When Pd$_2$Si in P$\bar{6}$2m, No. 189 (off-stoichiometric, +0.2 at.% Pd) is calculated with r2SCAN + dilute-defect thermodynamics (remark: this method missed its lab check on diffusion in compounds; the crystal distorts easily, so it may depend on the cell), the E$_a$,eff for V_Pd-mediated diffusion along [001] at 300 °C (formation + migration) is 2.21 eV, the E$_a$,eff for V_Si-mediated diffusion along [001] at 300 °C (formation + migration) is 0.43 eV, the E$_a$,eff for Pd_i-mediated diffusion along [001] at 300 °C (formation + migration) is 1.55 eV and the E$_a$,eff for Si_i-mediated diffusion along [001] at 300 °C (formation + migration) is 1.56 eV.